Task: estimate the PBE+D3(BJ) result for the Cu_i^0 defect in alpha-quartz SiO2 (space group No. 152) (27-atom supercell).
Answer: net spin magnetisation per cell 1 μ_B and highest spin moment of any atom 0.769 μ_B

Q: What does r2SCAN give for the (010) surface of LiCoF4 (space group P21/c) (4.8 Å film) (remark: not the ground state)?
A: The calculated band-gap energy is 1.2 eV.

Q: What does PET-OMat-S (machine-learned potential) give for an orthorhombic VNbO4(100) slab (space group No. 44) (8.0 Å thick film)?
A: The surface energy σ is 0.4 J/m2.

Q: What does PBE give for tetragonal Hf2ZrTiO8 (space group No. 82) (remark: doubtful: it includes the strain energy of another functional's geometry)?
A: The energy relative to the composition-weighted average of Hf3TiO8 and Zr3TiO8 in their I-42m forms is 1.112 meV/atom.

In the lab, bulk ZnO (wurtzite, P63mc) shows a band gap of 3.35 eV (300 K, direct).
Task: estimate the HSE06@PBE result for the (110) surface of ZnO (space group P42/mnm) (9.8 Å film).
Answer: calculated minimum direct band gap 2.816 eV

Task: estimate the MACE-MPA-0 (machine-learned potential) result for the Ti_Ga defect in orthorhombic Ga2AlN3 (space group No. 71) (sublattice concentration 1/10).
Answer: substitutional energy -2.9 eV

Q: What does PBEsol give for a monoclinic NiAl3(010) slab (space group No. 12) (5.6 Å thick film)?
A: The surface energy σ is 1.4 J/m2.

Q: What does PET-MAD-S 1.6 (machine-learned potential) give for the Si_C^0 defect in trigonal Si2CGe (space group No. 156) ((0001) biaxial strain ε = +2% (indexed on the ordered crystal's axes), 36 atoms per cell, elemental reference states)?
A: The formation energy is -1.2 eV.

Task: estimate the SevenNet-l3i5 (machine-learned potential) result for a hexagonal Ti3Se4(0001) slab (space group No. 176) (5.3 Å thick film).
Answer: surface energy σ 0.7 J/m2

Task: estimate the r2SCAN result for orthorhombic Hf2TiCN2 (space group No. 44) (remark: doubtful: it includes the strain energy of another functional's geometry).
Answer: heat of formation -1.7 eV/atom

Q: What does PBE give for the Cu_Mg defect (site 2 of 2) in tetragonal Mg2SnSiN4 (space group No. 82) (sublattice concentration 1/8) (remark: doubtful: the moment doesn't fit the electron count, so bands are partly filled on this k-mesh)?
A: The net spin magnetisation per cell is 0.874 μ_B and the highest spin moment of any atom is 0.386 μ_B.

Task: estimate the r2SCAN+rVV10 result for the P_Te defect (next to 3 Ti) in trigonal HfTiSe2Te2 (space group No. 156) (sublattice concentration 1/8) (remark: doubtful: it includes the strain energy of another functional's geometry).
Answer: substitutional energy 1.0 eV

Q: What does LAK give for the B_i^0 defect in tetragonal ZrSiS (space group No. 129) (24-atom supercell)?
A: The calculated gap between the highest occupied and lowest unoccupied levels is 0.000 eV.

Q: What does TPSS give for W substituting for Mo in MoGeSi (space group I4mm) (1 in 9)?
A: The average DOS within approximately ±0.4 eV of the Fermi level is 0.167 states/eV per atom.

Q: What does PBE give for tetragonal TiVO4 (space group No. 119)?
A: The average DOS within approximately ±0.2 eV of the Fermi level is 0.546 states/eV per atom, the spin polarisation near the Fermi level is 95.32 % and the highest spin moment of any atom is 0.793 μ_B.

Task: estimate the PBE result for tetragonal TiHfCN (space group No. 123).
Answer: average DOS within approximately ±0.2 eV of the Fermi level 0.313 states/eV per atom and mean Fermi speed 6.397 10⁵ m/s

Task: estimate the PBEsol result for a MoPt2-type VNi2(110) slab (10.3 Å thick film) (remark: doubtful: it includes the strain energy of another functional's geometry).
Answer: surface energy σ 2.6 J/m2

Task: estimate the PET-OMat-S (machine-learned potential) result for rhombohedral Sn3GeSi4C8 (space group No. 160).
Answer: stiffness matrix element C44 108.1 GPa, frequency of the highest optical mode at Γ in the computed cell 817.0 cm^-1 and energy relative to the composition-weighted average of SnSiC2 and GeSiC2 in their R3m forms 15.32 meV/atom

Q: What does rSCAN give for the V_Sn^0 defect (site 2 of 4) in trigonal SnSi2 (space group No. 156) (36-atom supercell)?
A: The average DOS within approximately ±0.4 eV of the Fermi level is 0.206 states/eV per atom.

Task: estimate the PET-OMAD-S (machine-learned potential) result for Nb4N5 (space group I4/m).
Answer: heat of formation -1.2 eV/atom

Task: estimate the PBEsol result for Cd substituting for In in InAs (space group I-4m2) (under -3% of biaxial strain in the (001) plane, 6.25% Cd).
Answer: cell parameter a 4.175 Å, c-axis length 6.279 Å, average distance from the impurity site to the 4 nearest atoms 2.590 Å and ΔV/V (per-atom volumes) -0.146 %

Task: estimate the PET-OMAD-S (machine-learned potential) result for W3TaMo2B2P2 (space group Pm).
Answer: compression modulus 264 GPa

Task: estimate the MACE-MPA-0 (machine-learned potential) result for trigonal Sn2GeSeTe2 (space group No. 156).
Answer: heat of formation -0.3 eV/atom

Experiment gives FeSi0.5Ge0.5 (alloy, P213) a saturation moment per atom of 0.1 μB (polycrystal, spontaneous moment).
Q: What does LDA give for Fe2GeSi (space group P21)?
A: The net magnetization is 0.5 μB per atom.

Q: What does PBEsol give for the Co_Cr defect in monoclinic CuCrO2 (space group No. 12) (sublattice concentration 1/8)?
A: The cell parameter a is 4.934 Å, the b is 2.936 Å, the c-axis length is 5.951 Å, the average distance from the impurity site to the 6 nearest atoms is 1.918 Å and the ΔV/V (per-atom volumes) is -0.986 %.

Q: What does LDA give for a (100) film of SnO2 (≈7 Å thick, O → Se substitution at the outermost O sites)?
A: The average DOS within approximately ±0.2 eV of the Fermi level is 0.199 states/eV per atom.

Q: What does PW91 give for monoclinic Hf4ZrTiN4 (space group No. 6)?
A: The average DOS within approximately ±0.4 eV of the Fermi level is 0.448 states/eV per atom.

Q: What does PET-MAD-S 1.6 (machine-learned potential) give for the (11-20) surface of BaPtSb (space group P-6m2) (6.9 Å film)?
A: The surface energy σ is 0.8 J/m2.

In the lab, the (110) surface of GaSb (F-43m) shows an ionisation energy of 4.76 eV (single crystal, (110) face, photoelectric threshold).
Task: estimate the PBEsol result for a GaSb(110) slab (4.4 Å thick film).
Answer: valence band maximum below the vacuum level 4.7 eV

Task: estimate the PBE result for the V_Si^0 defect (site 4 of 4) in trigonal Ge2Si (space group No. 156) (36-atom supercell) (remark: doubtful).
Answer: net spin magnetisation per cell 0.260 μ_B and highest spin moment of any atom 0.014 μ_B

Task: estimate the PBEsol result for a (100) film of BaIn4 (about 7 Å thick, with Mg for the outermost In).
Answer: vacuum work function 3.4 eV

Q: What does PBE give for the (010) surface of HfZrO4 (space group P21/m) (5.4 Å film)?
A: The surface energy σ is 1.4 J/m2.